Computed values

crystal & space group & functional & computed band gap [eV] \\
\hline
Ba₃InS₄Br & P-43m, cubic & HSE06 hybrid DFT & 3.9 \\